Calculated properties

Ga vacancy near the pseudomorphic Al0.5Ga0.5N/GaN(0001) interface, 6.2 Å into the GaN from interface 1, the Ga face, (0001), of GaN against Al0.5Ga0.5N, at a site bonded to 4 N by HSE06 (remark: one site in one model; this method missed its lab check) → vertical transition level relative to the valence band maximum of GaN, q = -2 → -3 2.93 eV, relaxation energy after the vertical transition from charge -2 to -3 0.69 eV, vertical transition level relative to the valence band maximum of GaN, q = -3 → -2 1.70 eV, relaxation energy after the vertical transition from charge -3 to -2 0.53 eV, total mass-weighted displacement, -2/-3 1.8 amu^½ Å